Simulation summary

| Compound | Case | Functional | Remark | Shortest bond from adsorbate C to surface Ta [Å] |
|---|---|---|---|---|
| C2H2 adsorbed on clean cubic TaN(100) (distorted) | coverage 0.65 per nm², intact | vdW-DF2 | the thin slab distorts; the surface is metastable, as it has a lower form; a bond of the surface opens | 2.18 |